Relaxed structures from a DFT study of P on Te's site next to a vacancy of Zn in ZnTe (F-43m)

They can include metastable forms and reference structures, such as a clean host or a free molecule. Learned potentials proposed many of the starting structures, and made any amorphous part.

A periodic cell (PTe127Zn127, charge -3), relaxed in HSE06:
255
Lattice="-12.2927 12.2927 12.2927 12.2927 -12.2927 12.2927 12.2927 12.2927 -12.2927" pbc="T T T"
Zn 12.592 9.464 -9.464
Zn 9.317 12.367 -9.274
Te 10.803 10.743 -7.75
Te 7.7 7.695 -7.695
Te 13.817 7.713 -7.713
Te 7.692 13.826 -7.689
Zn 6.166 6.164 -6.164
Zn 12.321 6.179 -6.179
Zn 9.274 9.264 -6.207
Zn 6.161 12.307 -6.155
Te 7.687 4.616 -4.616
Te 13.829 4.615 -4.615
Te 4.616 7.686 -4.615
Te 10.76 7.692 -4.626
Te 7.697 10.756 -4.627
Te 4.609 13.833 -4.608
Zn 6.136 3.079 -3.078
Zn 12.298 3.078 -3.078
Zn 3.083 6.132 -3.077
Zn 15.376 6.141 -3.075
Zn 9.229 6.159 -3.091
Zn 6.16 9.227 -3.089
Zn 12.304 9.229 -3.099
Zn 3.072 12.299 -3.071
Zn 9.222 12.301 -3.089
Zn 6.133 15.383 -3.063
Zn 18.474 3.045 -3.045
Zn 3.028 18.5 -3.019
Te 7.67 1.535 -1.535
Te 13.832 1.537 -1.537
Te 20.011 1.53 -1.53
Te 4.603 4.601 -1.534
Te 10.754 4.612 -1.54
Te 16.91 4.604 -1.535
Te 1.536 7.671 -1.535
Te 7.685 7.684 -1.541
Te 13.829 7.684 -1.541
Te 4.612 10.755 -1.54
Te 10.758 10.757 -1.544
Te 1.535 13.836 -1.535
Te 7.681 13.832 -1.539
Te 4.601 16.918 -1.532
Te 1.549 20.042 -1.489
Te 1.432 1.425 -1.425
Zn 3.018 2.976 -0.074
Zn 6.074 0.006 -0.006
Zn 12.289 0.001 -0.001
Zn 18.491 -0.004 0.004
Zn 9.203 3.07 -0.009
Zn 15.378 3.069 0.006
Zn 0.004 6.095 0.004
Zn 6.137 6.132 -0.014
Zn 12.293 6.148 -0.004
Zn 3.072 9.208 -0.006
Zn 9.221 9.221 -0.006
Zn 6.145 12.296 0
Zn 3.064 15.391 0.011
P 1.42 -1.42 1.42
Te -1.425 1.425 1.432
Te 7.658 -1.536 1.535
Te 13.832 -1.535 1.535
Te 20.016 -1.531 1.531
Te 4.543 1.489 1.549
Te 10.749 1.535 1.535
Te 16.915 1.535 1.536
Te 1.531 4.57 1.531
Te 7.666 4.596 1.536
Te 13.83 4.61 1.537
Te -1.535 7.671 1.536
Te 4.604 7.673 1.534
Te 10.752 7.681 1.538
Te 1.534 10.753 1.535
Te 7.682 10.755 1.537
Te -1.535 13.836 1.535
Te 4.608 13.834 1.537
Te 1.535 16.928 1.536
Te -1.49 20.042 1.549
Zn 2.829 -0.3 2.829
Zn 18.479 -3.046 3.046
Zn -0.074 2.976 3.018
Zn 6.085 3.018 3.028
Zn 3.046 6.106 3.046
Zn -3.019 18.5 3.029
Zn 6.106 -3.085 3.084
Zn 12.292 -3.072 3.072
Zn 9.194 -0.011 3.064
Zn 15.378 0.006 3.072
Zn 12.286 3.072 3.072
Zn 18.454 3.077 3.083
Zn -3.077 6.132 3.083
Zn 9.203 6.133 3.066
Zn 15.361 6.153 3.084
Zn -0.007 9.208 3.072
Zn 6.139 9.209 3.068
Zn 12.286 9.221 3.085
Zn -3.072 12.299 3.072
Zn 3.072 12.293 3.072
Zn 9.223 12.287 3.086
Zn 0.011 15.391 3.064
Zn 6.151 15.367 3.084
Zn 3.084 18.479 3.084
Te 1.549 1.489 4.543
Te 7.684 -4.614 4.614
Te 13.831 -4.607 4.607
Te 4.579 -1.525 4.579
Te 10.751 -1.537 4.608
Te 16.912 -1.534 4.604
Te 7.667 1.532 4.601
Te 13.83 1.54 4.612
Te -1.534 4.601 4.603
Te 4.598 4.593 4.598
Te 10.752 4.608 4.609
Te 16.899 4.615 4.617
Te -4.615 7.686 4.617
Te 1.534 7.673 4.604
Te 7.677 7.676 4.607
Te 13.827 7.688 4.62
Te -1.54 10.755 4.612
Te 4.607 10.754 4.607
Te 10.757 10.757 4.622
Te -4.608 13.833 4.609
Te 1.537 13.834 4.608
Te 7.688 13.828 4.617
Te -1.532 16.918 4.601
Te 4.614 16.901 4.614
Zn 3.084 -3.085 6.106
Zn 15.377 -3.068 6.14
Zn -0.006 0.006 6.074
Zn 6.113 -0.029 6.113
Zn 12.289 0 6.145
Zn 3.028 3.018 6.085
Zn -3.079 3.078 6.136
Zn 9.202 3.063 6.133
Zn -0.015 6.132 6.137
Zn 6.129 6.126 6.129
Zn 3.068 9.209 6.14
Zn 0 12.296 6.145
Zn -3.064 15.383 6.134
Zn 6.157 -6.157 6.157
Zn 12.304 -6.155 6.155
Zn 9.218 -3.084 6.151
Zn 15.358 3.089 6.16
Zn -6.164 6.164 6.166
Zn 12.278 6.155 6.161
Zn -3.089 9.227 6.16
Zn 9.216 9.21 6.161
Zn -6.156 12.307 6.161
Zn 6.155 12.281 6.155
Zn 3.083 15.367 6.152
Te 7.692 -7.692 7.692
Te 13.83 -7.685 7.685
Te 4.614 -4.614 7.684
Te 10.757 -4.617 7.688
Te 1.535 -1.536 7.658
Te 7.678 -1.537 7.678
Te 13.83 -1.537 7.683
Te -1.535 1.535 7.67
Te 4.6 1.532 7.667
Te 10.753 1.539 7.681
Te -4.616 4.616 7.687
Te 1.536 4.596 7.666
Te 7.676 4.605 7.677
Te 13.829 4.627 7.697
Te -7.695 7.695 7.7
Te -1.541 7.684 7.685
Te 4.606 7.676 7.677
Te 10.759 7.689 7.692
Te -4.627 10.756 7.697
Te 1.537 10.755 7.683
Te 7.685 10.755 7.685
Te -7.689 13.826 7.692
Te -1.539 13.833 7.681
Te 4.617 13.828 7.688
Zn 9.247 -6.181 9.248
Zn 6.151 -3.084 9.218
Zn 12.299 -3.086 9.223
Zn 3.064 -0.011 9.194
Zn 9.214 -0.005 9.214
Zn -0.009 3.07 9.203
Zn 6.133 3.063 9.202
Zn 12.284 3.089 9.222
Zn 3.065 6.133 9.204
Zn -3.091 6.159 9.229
Zn 9.214 6.156 9.214
Zn -0.007 9.221 9.221
Zn 6.161 9.21 9.216
Zn -3.089 12.302 9.222
Zn 3.086 12.287 9.223
Zn 12.397 -9.296 9.296
Zn -6.207 9.264 9.274
Zn 12.218 9.274 9.317
Zn 9.296 12.189 9.296
Zn -9.274 12.367 9.317
Te 1.535 1.535 10.749
Te 10.763 -7.718 10.763
Te 7.688 -4.617 10.757
Te 4.608 -1.537 10.752
Te 10.756 -1.539 10.756
Te 7.681 1.539 10.753
Te -1.54 4.612 10.754
Te 4.609 4.608 10.752
Te 10.758 4.623 10.758
Te -4.626 7.692 10.761
Te 1.538 7.681 10.752
Te 7.692 7.689 10.759
Te -7.75 10.743 10.803
Te -1.544 10.757 10.758
Te 4.622 10.757 10.758
Te 10.867 10.86 10.868
Zn 9.317 9.274 12.219
Zn 6.155 -6.155 12.304
Zn 3.072 -3.072 12.292
Zn 9.223 -3.086 12.299
Zn -0.001 0.001 12.289
Zn 6.144 0 12.289
Zn 12.291 0.003 12.291
Zn -3.078 3.078 12.298
Zn 3.072 3.071 12.286
Zn 9.222 3.089 12.284
Zn -0.004 6.148 12.293
Zn -6.179 6.179 12.321
Zn 6.16 6.155 12.278
Zn 12.287 6.219 12.287
Zn -3.099 9.229 12.304
Zn 3.085 9.221 12.286
Zn 9.296 -9.296 12.397
Zn -9.464 9.464 12.592
Te 7.685 -7.685 13.83
Te 4.607 -4.607 13.831
Te 1.534 -1.535 13.833
Te 7.682 -1.537 13.83
Te -1.537 1.537 13.832
Te 4.612 1.54 13.831
Te -4.615 4.615 13.829
Te 1.537 4.61 13.83
Te 7.697 4.627 13.829
Te -7.713 7.713 13.817
Te -1.541 7.684 13.829
Te 4.619 7.688 13.827
Zn 6.139 -3.068 15.377
Zn 3.072 0.006 15.378
Zn 0.006 3.069 15.378
Zn 6.16 3.089 15.358
Zn -3.075 6.141 15.376
Zn 3.084 6.153 15.361
Te 4.604 -1.534 16.912
Te 1.536 1.535 16.915
Te -1.536 4.604 16.91
Te 4.616 4.615 16.899
Zn 3.046 -3.046 18.48
Zn 0.004 -0.004 18.491
Zn -3.045 3.045 18.474
Zn 3.083 3.077 18.454
Te 1.531 -1.531 20.016
Te -1.53 1.53 20.011

A periodic cell (PTe127Zn127, charge -1), relaxed in DD-r2SCAN (12.7% exact exchange):
255
Lattice="-12.2229 12.2229 12.2229 12.2229 -12.2229 12.2229 12.2229 12.2229 -12.2229" pbc="T T T"
Zn 9.266 12.284 -9.236
Te 10.806 10.659 -7.748
Te 7.663 7.656 -7.648
Te 7.668 13.726 -7.647
Te 13.676 7.602 -7.419
Zn 9.25 9.193 -6.184
Zn 6.131 6.131 -6.122
Zn 6.136 12.219 -6.127
Zn 12.148 6.052 -5.98
Te 7.638 4.589 -4.582
Te 4.59 7.639 -4.586
Te 7.677 10.686 -4.616
Te 13.751 4.55 -4.527
Te 10.655 7.653 -4.531
Zn 6.094 3.065 -3.064
Zn 3.06 6.094 -3.061
Zn 6.133 9.17 -3.08
Zn 3.054 12.227 -3.052
Zn 9.177 12.224 -3.077
Zn 6.1 15.267 -3.086
Zn 12.214 3.026 -3.018
Zn 18.363 3.03 -3.025
Zn 9.136 6.112 -3.026
Zn 15.284 6.092 -3.012
Zn 12.215 9.171 -3.028
Te 4.518 16.803 -1.563
Te 13.753 1.506 -1.505
Te 4.571 4.566 -1.521
Te 10.681 4.575 -1.515
Te 16.82 4.564 -1.503
Te 7.615 7.64 -1.506
Te 13.746 7.635 -1.507
Te 4.589 10.692 -1.542
Te 10.679 10.704 -1.509
Te 1.532 13.768 -1.52
Te 7.633 13.758 -1.54
Zn 2.983 2.976 -0.086
Zn 6.068 0.014 0.003
Zn 12.215 -0.014 0.015
Zn 9.145 3.045 0.002
Zn 15.29 3.038 0.019
Zn 0.008 6.065 -0.001
Zn 6.084 6.092 0.004
Zn 12.213 6.103 0.011
Zn 3.053 9.156 -0.015
Zn 9.152 9.167 0.009
Zn 0.013 12.23 0.015
Zn 6.109 12.219 -0.012
Zn 3.027 15.284 0.053
Te -1.397 1.396 1.423
Te 4.519 1.469 1.533
Te 10.676 1.513 1.531
Te 16.823 1.511 1.531
Te 1.525 4.54 1.522
Te 7.606 4.553 1.533
Te 13.747 4.572 1.531
Te -1.512 7.622 1.531
Te 4.562 7.629 1.527
Te 10.677 7.631 1.531
Te 1.538 10.692 1.53
Te 7.622 10.699 1.532
Te 4.577 13.746 1.528
Te -1.514 13.77 1.531
Te -1.47 19.926 1.533
Te 7.584 -1.533 1.551
Te 1.532 16.862 1.551
Zn 18.371 -3.029 3.033
Zn 3.09 -0.28 2.98
Zn -0.062 2.956 2.987
Zn 6.057 3 3.042
Zn 3.028 6.074 3.034
Zn 9.138 6.092 3.047
Zn 6.084 9.16 3.048
Zn -3.001 18.388 3.042
Zn 0.279 21.355 2.98
Zn 12.229 -3.051 3.07
Zn 9.14 -0.009 3.063
Zn 15.291 -0.006 3.054
Zn 12.213 3.042 3.051
Zn 18.366 3.036 3.055
Zn -3.037 6.079 3.055
Zn 15.279 6.107 3.053
Zn 0.005 9.154 3.054
Zn 12.202 9.171 3.055
Zn -3.043 12.232 3.051
Zn 3.05 12.216 3.07
Zn 9.147 12.23 3.061
Zn 0.008 15.306 3.063
Zn 6.067 15.268 3.08
Zn 6.035 -2.936 3.201
Zn 2.935 18.41 3.201
Te 1.563 1.416 4.475
Te 7.596 -4.57 4.578
Te 13.749 -4.582 4.594
Te 10.682 -1.531 4.587
Te 16.817 -1.533 4.582
Te 7.635 1.532 4.599
Te 13.747 1.518 4.578
Te -1.505 4.554 4.575
Te 4.566 4.559 4.575
Te 10.688 4.577 4.571
Te 16.813 4.57 4.57
Te -4.571 7.632 4.57
Te 1.532 7.628 4.582
Te 7.61 7.627 4.565
Te 13.744 7.641 4.568
Te -1.519 10.698 4.578
Te 4.581 10.697 4.594
Te 10.678 10.704 4.576
Te 1.53 13.763 4.587
Te 7.627 13.767 4.591
Te -1.533 16.81 4.6
Te 4.569 16.849 4.578
Te 4.62 -1.454 4.804
Zn 3.029 2.972 6.038
Zn 6.112 -6.113 6.145
Zn 12.226 -6.117 6.131
Zn 9.153 -3.057 6.119
Zn 15.288 -3.052 6.113
Zn 0.021 -0.022 6.055
Zn 12.218 -0.002 6.115
Zn -3.047 3.046 6.095
Zn 9.166 3.062 6.114
Zn 15.277 3.055 6.097
Zn 0.003 6.086 6.096
Zn 6.091 6.091 6.1
Zn 12.21 6.117 6.091
Zn -3.056 9.168 6.097
Zn 3.051 9.157 6.113
Zn 9.127 9.171 6.088
Zn 0.001 12.227 6.115
Zn 6.116 12.219 6.131
Zn -3.063 15.279 6.114
Zn 3.056 15.292 6.119
Zn 3.061 -3.062 6.21
Zn 6.171 0.074 6.243
Te 13.743 -7.649 7.647
Te 10.683 -4.587 7.643
Te 13.749 -1.527 7.643
Te -1.511 1.51 7.613
Te 10.699 1.533 7.645
Te 16.803 1.517 7.623
Te 1.536 4.545 7.607
Te -4.585 4.584 7.634
Te 7.633 4.584 7.64
Te 13.746 4.587 7.622
Te -1.517 7.642 7.623
Te 4.583 7.632 7.637
Te 10.656 7.63 7.585
Te -4.587 10.699 7.622
Te 1.526 10.696 7.643
Te 7.648 10.702 7.646
Te -1.534 13.746 7.646
Te 4.586 13.762 7.643
Te 7.641 -7.642 7.654
Te 4.6 -4.601 7.7
Te 1.511 -1.512 7.684
Te 7.673 -1.529 7.696
Te 4.569 1.567 7.691
Zn -0.002 3.045 9.146
Zn -3.044 6.122 9.137
Zn 3.052 6.088 9.142
Zn 15.249 6.175 9.113
Zn -6.176 9.196 9.113
Zn 12.063 9.243 9.126
Zn 9.192 -6.141 9.198
Zn 6.131 -3.062 9.211
Zn 12.224 -3.066 9.17
Zn 3.051 0.007 9.195
Zn 9.197 0.008 9.205
Zn 6.11 3.085 9.197
Zn 12.221 3.07 9.169
Zn 9.158 6.128 9.158
Zn -0.005 9.168 9.17
Zn 6.128 9.162 9.162
Zn 9.245 12.144 9.239
Zn -3.071 12.224 9.169
Zn 3.066 12.221 9.17
Te 13.662 7.662 10.591
Te -7.663 10.783 10.591
Te 10.706 -7.676 10.701
Te 7.659 -4.598 10.719
Te 13.749 -4.597 10.691
Te 4.587 -1.524 10.716
Te 10.717 -1.53 10.718
Te 1.518 1.543 10.713
Te 7.647 1.541 10.707
Te -1.535 4.589 10.683
Te 4.582 4.607 10.717
Te 10.701 4.602 10.69
Te 1.53 7.633 10.68
Te -4.581 7.703 10.66
Te 7.656 7.651 10.701
Te -1.545 10.69 10.703
Te 4.596 10.696 10.691
Te -4.603 13.745 10.69
Te 7.675 13.739 10.701
Te 10.82 10.778 10.783
Te -10.779 13.625 10.783
Zn -5.821 5.82 11.884
Zn -9.58 9.579 11.858
Zn 9.246 9.239 12.137
Zn 6.136 -6.137 12.247
Zn 3.057 -3.057 12.237
Zn 9.184 -3.068 12.242
Zn -0.007 0.006 12.232
Zn 6.12 0.009 12.234
Zn -3.048 3.047 12.212
Zn 3.056 3.07 12.231
Zn 9.178 3.077 12.225
Zn 0.004 6.113 12.211
Zn 6.13 6.138 12.226
Zn 12.208 6.154 12.226
Zn 3.066 9.169 12.207
Zn 6.157 12.214 12.222
Zn 9.259 -9.259 12.304
Zn -3.062 9.195 12.276
Te 4.593 7.659 13.75
Te 7.682 10.697 13.745
Te 7.668 -7.668 13.75
Te 4.591 -4.592 13.752
Te 1.522 -1.523 13.756
Te 7.65 -1.525 13.754
Te -1.539 1.539 13.759
Te 4.592 1.545 13.754
Te -4.589 4.588 13.781
Te 1.523 4.6 13.755
Te 7.669 4.616 13.756
Te -1.524 7.644 13.751
Te 1.531 10.684 13.752
Te -8.202 8.201 14.038
P -10.027 10.026 14.075
Zn 6.115 -3.056 15.276
Zn 3.051 0.02 15.277
Zn -0.007 3.075 15.284
Zn 6.13 3.084 15.27
Zn 3.063 6.138 15.271
Zn -3.046 6.155 15.303
Te 4.581 -1.522 16.791
Te 1.519 1.544 16.799
Te 7.645 1.534 16.794
Te -1.545 4.595 16.814
Te 4.595 4.612 16.788
Zn 6.118 -6.119 18.307
Zn 3.016 -3.017 18.318
Zn -0.016 0.016 18.342
Zn 6.106 0.012 18.314
Zn 3.051 3.095 18.311
Zn -3.044 3.043 18.368
Te 4.575 -4.575 19.81
Te 4.592 1.566 19.808
Te 1.51 -1.511 19.851
Te -1.527 1.526 19.883
Zn 2.979 0.159 21.349
Zn 0.079 2.977 21.462

A periodic cell (PTe127Zn127, charge -2, net moment 1 μB), relaxed in DD-r2SCAN (12.7% exact exchange):
255
Lattice="-12.2229 12.2229 12.2229 12.2229 -12.2229 12.2229 12.2229 12.2229 -12.2229" pbc="T T T"
Zn 12.344 9.311 -9.311
Zn 9.229 12.309 -9.227
Te 13.737 7.661 -7.661
Te 10.714 10.7 -7.69
Te 7.647 7.648 -7.647
Te 7.64 13.75 -7.64
Zn 9.204 9.19 -6.155
Zn 6.123 6.122 -6.121
Zn 12.239 6.129 -6.129
Zn 6.119 12.231 -6.118
Te 7.643 4.587 -4.587
Te 13.752 4.586 -4.586
Te 4.587 7.641 -4.587
Te 10.699 7.645 -4.593
Te 7.652 10.693 -4.598
Te 4.582 13.752 -4.581
Zn 6.101 3.06 -3.06
Zn 12.225 3.057 -3.058
Zn 3.059 6.099 -3.06
Zn 9.172 6.119 -3.066
Zn 15.288 6.106 -3.054
Zn 6.122 9.171 -3.068
Zn 12.23 9.172 -3.069
Zn 3.054 12.225 -3.054
Zn 9.171 12.227 -3.068
Zn 18.368 3.029 -3.029
Zn 6.103 15.289 -3.05
Zn 3.032 18.378 -3.018
Te 7.625 1.524 -1.524
Te 13.753 1.528 -1.528
Te 19.898 1.518 -1.518
Te 4.582 4.582 -1.527
Te 10.692 4.583 -1.529
Te 16.815 4.577 -1.528
Te 1.526 7.63 -1.527
Te 7.641 7.64 -1.529
Te 13.752 7.638 -1.53
Te 4.586 10.693 -1.531
Te 10.697 10.696 -1.531
Te 1.527 13.754 -1.525
Te 7.639 13.752 -1.53
Te 4.577 16.816 -1.523
Te 1.523 19.913 -1.508
Te 1.444 1.408 -1.408
Zn 2.996 2.994 -0.086
Zn 6.062 -0.002 0.002
Zn 12.222 0 0.001
Zn 18.374 -0.002 0.002
Zn 9.154 3.051 -0.004
Zn 15.289 3.053 0.004
Zn 0.001 6.071 0.002
Zn 6.104 6.103 -0.008
Zn 12.222 6.111 -0.001
Zn 3.054 9.157 -0.006
Zn 9.168 9.168 -0.002
Zn 0 12.223 0.001
Zn 6.111 12.224 0
Zn 3.05 15.292 0.008
Zn 0.001 18.383 0.002
Te -1.409 1.408 1.444
Te 7.623 -1.528 1.528
Te 13.753 -1.528 1.529
Te 19.892 -1.523 1.524
Te 4.532 1.508 1.524
Te 10.691 1.526 1.528
Te 16.815 1.527 1.527
Te 1.523 4.554 1.524
Te 7.624 4.57 1.53
Te 13.751 4.583 1.528
Te -1.527 7.63 1.527
Te 4.579 7.633 1.527
Te 10.691 7.636 1.53
Te 1.528 10.692 1.528
Te 7.639 10.695 1.529
Te -1.526 13.754 1.528
Te 4.584 13.753 1.53
Te 1.527 16.822 1.528
Te -1.509 19.913 1.524
P 1.725 -1.725 1.725
Zn 2.911 -0.122 2.912
Zn 18.362 -3.032 3.032
Zn -0.087 2.994 2.996
Zn 6.067 3.018 3.033
Zn 3.032 6.083 3.032
Zn -3.019 18.378 3.033
Zn 6.084 -3.061 3.062
Zn 12.224 -3.058 3.058
Zn 9.153 -0.008 3.051
Zn 15.288 0.006 3.055
Zn 12.22 3.054 3.055
Zn 18.346 3.06 3.06
Zn -3.061 6.099 3.06
Zn 9.154 6.1 3.052
Zn 15.276 6.116 3.063
Zn -0.006 9.157 3.054
Zn 6.106 9.16 3.054
Zn 12.216 9.168 3.066
Zn -3.055 12.225 3.055
Zn 3.057 12.221 3.058
Zn 9.169 12.219 3.067
Zn 0.007 15.292 3.051
Zn 6.116 15.278 3.066
Zn 3.061 18.361 3.062
Te 1.523 1.508 4.533
Te 7.636 -4.585 4.585
Te 13.75 -4.587 4.588
Te 4.561 -1.514 4.562
Te 10.692 -1.529 4.585
Te 16.812 -1.527 4.58
Te 7.629 1.524 4.578
Te 13.752 1.531 4.587
Te -1.528 4.582 4.583
Te 4.575 4.575 4.575
Te 10.693 4.581 4.583
Te 16.804 4.587 4.588
Te -4.588 7.641 4.588
Te 1.527 7.633 4.58
Te 7.635 7.635 4.582
Te 13.75 7.643 4.59
Te -1.532 10.693 4.587
Te 4.587 10.695 4.588
Te 10.696 10.696 4.593
Te -4.582 13.752 4.583
Te 1.529 13.753 4.585
Te 7.645 13.75 4.593
Te -1.524 16.816 4.578
Te 4.584 16.809 4.585
Zn 6.121 -6.122 6.122
Zn 12.233 -6.128 6.128
Zn 3.061 -3.061 6.085
Zn 9.167 -3.066 6.117
Zn 15.285 -3.053 6.107
Zn 0.001 -0.001 6.063
Zn 6.093 -0.016 6.094
Zn 12.221 0 6.112
Zn 3.032 3.018 6.068
Zn -3.061 3.06 6.102
Zn 9.156 3.05 6.104
Zn 15.274 3.068 6.123
Zn -6.122 6.122 6.123
Zn -0.009 6.103 6.105
Zn 6.101 6.1 6.102
Zn 12.214 6.118 6.12
Zn -3.069 9.171 6.122
Zn 3.053 9.16 6.106
Zn 9.162 9.163 6.124
Zn -6.119 12.231 6.12
Zn -0.001 12.224 6.112
Zn 6.127 12.212 6.128
Zn -3.051 15.288 6.104
Zn 3.065 15.277 6.117
Te 7.647 -7.648 7.648
Te 4.584 -4.585 7.637
Te 10.695 -4.593 7.646
Te 1.527 -1.528 7.624
Te 7.636 -1.529 7.637
Te 13.75 -1.529 7.64
Te -1.525 1.524 7.626
Te 4.577 1.524 7.63
Te 10.693 1.53 7.64
Te -4.588 4.587 7.643
Te 1.529 4.57 7.625
Te 7.635 4.58 7.636
Te -7.648 7.648 7.648
Te -1.53 7.64 7.642
Te 4.581 7.635 7.636
Te 10.695 7.64 7.641
Te 1.529 10.695 7.64
Te -7.641 13.75 7.641
Te -1.531 13.751 7.64
Te 4.592 13.75 7.646
Te 13.747 -7.654 7.655
Te 13.752 4.598 7.653
Te -4.599 10.693 7.653
Te 7.654 10.698 7.655
Zn 9.193 -6.146 9.194
Zn 6.116 -3.066 9.168
Zn 12.226 -3.067 9.17
Zn 3.05 -0.008 9.154
Zn 9.164 -0.003 9.166
Zn -0.005 3.052 9.155
Zn 6.103 3.05 9.158
Zn 12.218 3.068 9.172
Zn -3.066 6.119 9.173
Zn 3.051 6.101 9.155
Zn 9.162 6.121 9.163
Zn -6.156 9.19 9.205
Zn -0.003 9.168 9.169
Zn 6.123 9.163 9.163
Zn 12.136 9.227 9.23
Zn -3.069 12.227 9.172
Zn 3.066 12.219 9.17
Zn -9.227 12.309 9.229
Zn 12.313 -9.254 9.254
Zn 9.253 12.132 9.254
Te 10.704 -7.676 10.705
Te 7.645 -4.593 10.695
Te 4.584 -1.53 10.693
Te 10.694 -1.531 10.695
Te 1.527 1.526 10.692
Te 7.639 1.531 10.694
Te -1.529 4.583 10.693
Te 4.582 4.581 10.694
Te 10.698 4.597 10.699
Te -4.594 7.645 10.699
Te 1.529 7.636 10.692
Te 7.64 7.64 10.696
Te -7.691 10.699 10.715
Te -1.532 10.696 10.697
Te 4.593 10.696 10.696
Te 10.814 10.779 10.815
Zn 9.229 9.227 12.137
Zn 6.127 -6.128 12.234
Zn 3.057 -3.058 12.225
Zn 9.169 -3.067 12.227
Zn 0 0 12.223
Zn 6.111 0 12.222
Zn -3.058 3.058 12.226
Zn 3.054 3.054 12.221
Zn 9.171 3.068 12.219
Zn -6.13 6.13 12.24
Zn -0.002 6.111 12.223
Zn 6.119 6.118 12.215
Zn -3.07 9.172 12.231
Zn 3.065 9.169 12.217
Zn 9.253 -9.254 12.314
Zn -9.312 9.311 12.345
Te 7.654 -7.654 13.748
Te -7.662 7.661 13.738
Te 4.587 -4.587 13.75
Te 1.528 -1.528 13.754
Te 7.639 -1.529 13.751
Te -1.529 1.528 13.754
Te 4.586 1.531 13.753
Te -4.587 4.586 13.753
Te 1.527 4.583 13.752
Te 7.652 4.598 13.753
Te -1.531 7.638 13.753
Te 4.589 7.643 13.751
Zn 6.106 -3.054 15.286
Zn 3.054 0.006 15.288
Zn 0.003 3.053 15.29
Zn 6.122 3.068 15.275
Zn -3.055 6.106 15.289
Zn 3.062 6.117 15.277
Te 4.579 -1.528 16.812
Te 1.526 1.527 16.816
Te -1.528 4.577 16.816
Te 4.587 4.587 16.805
Zn 3.059 3.06 18.347
Zn 3.031 -3.032 18.363
Zn 0.001 -0.002 18.374
Zn -3.03 3.029 18.369
Te 1.523 -1.524 19.892
Te -1.518 1.518 19.899
